DFT results

RPBE//rev-vdW-DF2 predicts that atomic Cl adsorbed on Si-terminated MnP-type RhSi(011) (axes b < a < c) precovered with 7.6 Cl per nm² (lateral cell area: 1.58 nm²) (remark: the same calculation in rev-vdW-DF2 missed its lab check on clean surfaces) has an adsorbate binding energy (negative = attractive) of -1.70 eV and a change in adsorbate binding energy from the clean surface (positive = weakened, negative = strengthened) of 1.60 eV.